{"formula": "Al5CoNi3Pt", "sg": "No. 107", "case": "+3% biaxial strain in (001), no Poisson relaxation", "xc": "CHGNet 0.3.0 (machine-learned potential)", "elastic strain energy [meV atom⁻¹]": 23.02, "mean in-plane stress σ∥ (positive = tensile) [GPa]": 9.560}
{"formula": "Al7Cu2Pt5", "sg": "No. 65", "case": "(001)-plane biaxial strain: -2.4%", "xc": "PET-OMat-S (machine-learned potential)", "elastic strain energy [meV atom⁻¹]": 4.886, "mean in-plane stress σ∥ (positive = tensile) [GPa]": -2.298}
{"formula": "Al4InN2P3", "sg": "No. 160", "case": "+2% biaxial strain in (0001), no Poisson relaxation", "xc": "SevenNet-0+D3(BJ) (machine-learned potential)", "elastic strain energy [meV atom⁻¹]": 9.088, "mean in-plane stress σ∥ (positive = tensile) [GPa]": 4.135}
{"formula": "HgSe (mercury selenide)", "sg": "No. 154", "case": "uniaxially strained by +2.4% along [1-100], zero transverse strain", "xc": "DFT-r2SCAN", "elastic strain energy [meV atom⁻¹]": 1.131, "σ_uniaxial (tensile > 0) [GPa]": 0.571}